Simulation summary

Calculations on MgZnSi2P4 in I-4 with DD-PBE0 yield a computed largest gap near E<sub>F</sub> of 1.947 eV and a computed HOMO-LUMO energy gap ΔE<sub>HL</sub> of 1.947 eV.

With DFT (PBEsol), we obtain for a (110) film of IrCoAl2 (about 10 Å thick, with Cu for the outermost Al) an electronic density of states near the Fermi level (within about 0.2 eV) of 0.634 states/eV per atom, a spin polarisation in the vicinity of the Fermi level of -17.37 % and a largest on-site spin moment of 0.776 Bohr magnetons.